Computed values

TiO2:P,N (rutile, 1 P_Ti + 1 N_O in 16 f.u.), energetically most favorable arrangement found, stress-free monoclinic cell (Cm), referred to ideal rutile axes with a ≤ b by DFT-PBEsol (remark: the same calculation in PBEsol on the r2SCAN+rVV10 structure missed its lab check; the rutile cell is partly reconstructed; the rutile cell can't hold a distortion that may lower it) -> optical dielectric constant along the a axis 6.53, high-frequency relative permittivity ε∞ in the b direction 6.48, c-axis electronic dielectric constant 7.84
hafnium dioxide (HfO2) (Pca21, no. 29), point defect Lu(Hf), charge +1, spin 1, about C1 symmetry, nucleus: O with 3 Hf at 2.05 to 2.29 Å, 2.36 Å from the atom with the most spin by PBEsol on HSE06 geometries (remark: a lower, rearranged state exists; the electron may be partly the host's own) -> ¹⁷O isotropic hyperfine coupling constant -11.4 MHz, A_dip(¹⁷O) (A∥ = A_iso + 2A_dip) -22.5 MHz, ¹⁷O quadrupolar coupling constant CQ -4.39 MHz, spin-up minus spin-down electron count in the atom's Voronoi cell 0.297 electrons
vacancy-compensated Sc-doped HfO2 in the antipolar Pbca structure, 6.25% Sc on cation sites, 1.56% V_O on O sites, epitaxially strained to the (111) plane of the polar phase at 0% biaxial strain, in its own lowest-energy orientation, single Hf30Sc2O63 SQS by DFT-PBEsol (remark: not checked against measurements) -> relative energy (polar Pca2_1 film = 0) -12.0 meV per formula unit
(000-1) face of 4H-SiC with one H on each top C atom, after adsorbing 3.1 HF units per nm², in-plane supercell area: 0.98 nm2 by r2SCAN+rVV10 (remark: a rebuilt layer, which a real surface needn't reach; from a provisional projection; on the hexagonally stacked one of this polytype's two terraces) -> ICOHP before modification, averaged over the intact back bonds between C and lifted surface Si bound to 3 added F -7.27 eV, mean ICOHP of unbroken Si–C backbonds after surface modification (lifted surface Si bound to 3 added F) -8.11 eV
glassy In2O3, O atom (bonded to 3 In; 2.57 Å from the defect) at an O vacancy holding two H (charge 0; as two H on metals; the missing O was bonded to 4 In; nearest metals In at 2.0 Å, In at 2.2 Å, In at 2.3 Å, In at 2.4 Å and In at 3.3 Å) by DFT-r2SCAN (remark: such values missed their lab check; a learned potential made the glass) -> ¹⁷O quadrupolar coupling constant C_Q 5.87 MHz, quadrupole asymmetry parameter η 0.22
hydroxylated α-Al2O3(0001), with 15.3 bridging OH per nm², surface Al atom (bonded to 5 O; 1.4 Å below the adsorbate-free surface's top heavy atom; one of 2 alike) beside reacted TaBr5 (turned into Br5HOTa (with OH from the slab, with no bond to the surface)), coverage 0.73 per nm² by r2SCAN ΔSCF on r2SCAN+rVV10 geometries (remark: its lab check passed, but had no case like this; other products may be lower) -> ΔBE(Al 2p3/2) vs. the substrate peak 0.42 eV, initial-state component of the Al 2p3/2 binding energy shift with respect to the substrate line 0.30 eV, final-state (screening) contribution to the Al 2p3/2 binding energy shift from the substrate line 0.12 eV
(0001)-oriented wurtzite ZnO between shorted (111)-oriented silver electrodes, tFE = 8 cation layers, Ag (fcc) strained to the FE, abrupt interfaces, single domain, P pointing toward higher layer numbers by r2SCAN+rVV10 (remark: not checked against measurements) -> mean QTAIM charge of the cations in cation plane 7 1.26 e, mean QTAIM charge of the cations in cation plane 8 1.08 e
low-density a-InGaZnO4 (ρ = 4.75 g/cm³), O atom (neighbours Zn at 1.82 Å (which has 3 O), In at 2.10 Å (5 O), In at 2.23 Å (5 O); 3.91 Å from the defect) at an O vacancy (charge 0; the missing O was bonded to 3 In and 1 Ga; nearest metals In at 2.0 Å, Ga at 2.0 Å, In at 2.2 Å, In at 2.5 Å and Zn at 3.5 Å), broadening = 1 eV, energy calibrated to expt. ZnO peak by LAK with a full core hole on r2SCAN geometries (remark: such values missed their lab check; a learned potential made the glass) -> rising-edge energy at 0.25 Mb in the O K-edge absorption spectrum 530.47 eV, E_centroid (O K-edge XAS, 528–548 eV) 538.45 eV, oxygen K-edge absorption peak energy (1st of 5 peaks) 532.8 eV, absorption peak position E_peak at the O K edge (peak 2 of 5) 536.1 eV, O K-edge XANES peak position (peak 3 of 5) 538.4 eV, O K-edge XANES peak energy (peak 4 of 5) 542.8 eV
metal-insulator-metal stack (amorphous HfO2, TiN(001) electrodes), O atom (bonded to 2 Hf at 1.92 to 2.01 Å with an angle of 130°; 2.6 Å from the defect's centre; 4.2 Å into the amorphous HfO2 from the electrode's outer plane) at F on O's site (2.0 Å into the amorphous HfO2 from the electrode's outer plane) in a stack by r2SCAN ΔSCF (remark: atoms' shifts narrowly missed their lab check; one small model of the interface; the stack has a lower, rebuilt form) -> O 1s binding energy shift with respect to the same atom without the defect 0.19 eV
diamond cubic elemental silicon (Fd-3m, no. 227), (Zn(Si)–Cr(i)) defect complex, charge 0, spin 2, about Cs symmetry, nucleus: Cr with 1 Zn at 2.45 Å and 9 Si at 2.54 to 2.84 Å, part of the defect and with the most spin by r2SCAN on HSE06 geometries (remark: transition-metal guests' couplings missed their lab check; the orbital term is left out, and may be large; in a test radical the isotropic part was over 25% off the all-electron value) -> ⁵³Cr isotropic hyperfine parameter a 4.33 MHz, anisotropic hyperfine constant b of ⁵³Cr (A∥ = a + 2b) -2.27 MHz
hafnium monocarbide (HfC) (Fm-3m, no. 225), vacancy-mediated migration of chromium, substitutional on the Hf site, paired with V_Hf by PBEsol on r2SCAN geometries (remark: the same calculation in r2SCAN missed its lab check; a lower path may be missing) -> Q at fixed vacancy concentration 3.77 eV
SiH3CH3* → CH3* + SiH3* on TaSi2(10-12) with Si termination and a N(CH3)2 precoverage of 3.9 per nm², periodic surface cell of 1.53 square nanometres by RPBE//rev-vdW-DF2 (remark: the surface itself rearranges; the layer rearranges into a higher form than its reference, and a lower one may exist; only an estimate, as no saddle converged) -> Ea,rev (from separately adsorbed products) 2.53 eV
gold (Au) (Fm-3m, no. 225), vacancy-mediated migration of calcium, substitutional on the Au site, paired with V_Au by DFT-r2SCAN -> Bader charge on Ca in the most stable configuration 1.42 e, μ(Ca) in the lowest-energy state 0 μB, defect-induced volume change upon relaxation, lowest-energy state 1.0 Å^3, nearest calcium-gold separation in the lowest-energy state 2.90 Å
gas-phase ligand-exchange reaction SiHF3 + BH3 → SiH2F2 + BH2F by transition-state theory with Eckart tunneling on PW6B95-D3(BJ)//ωB97X-D3(BJ) (remark: not checked against measurements) -> log₁₀ of the rate coefficient in cm³ molecule⁻¹ s⁻¹ at 100 °C in the high-pressure limit -20.2, log₁₀ of the rate coefficient in cm³ molecule⁻¹ s⁻¹ at 200 °C in the high-pressure limit -18.7, log₁₀ of the rate coefficient in cm³ molecule⁻¹ s⁻¹ at 300 °C in the high-pressure limit -17.7, log₁₀ of the rate coefficient in cm³ molecule⁻¹ s⁻¹ at 400 °C in the high-pressure limit -17.0
low-cristobalite SiO2(101) (single-silanol coverage: 4.9 nm⁻²), band of the Si-O stretch of O bonded to Hf and Si (mixed with the Hf-O stretch of O bonded to Hf and Si; one mode per cell) at the reacting site after the step Hf-O-H* + HfCl4 → Hf-O-HfCl3* + HCl (earlier: HfCl4 binds at O-H and loses Cl as HCl, then H2O replaces the grafted group's Cl with OH, releasing HCl (three times)), slab model with a cell area of 1.6 nm² by rev-vdW-DF2 (remark: not checked against measurements; the product may have lower forms) -> IIR per cell (E ⊥ surface) 310 km/mol
AbbA–BccB–CbbC–BaaB-stacked 4L GaS, stacking listed bottom to top, anions in uppercase by HSE06 on r2SCAN+rVV10 geometries (remark: not checked against measurements) -> valence-band maximum (VBM) aligned to the vacuum above the slab (at a fraction 0.04 of the Γ→M line) -6.282 eV, wavefunction weight on layer 1 from the bottom at the valence band edge Ev 13 %, wavefunction weight on layer 2 from the bottom at the valence band edge Ev 36 %, wavefunction weight on layer 3 from the bottom at the valence band edge Ev 37 %, wavefunction weight on layer 4 from the bottom at the valence band edge Ev 14 %, M-point conduction-band minimum (CBM) measured from the upper-surface vacuum level -3.739 eV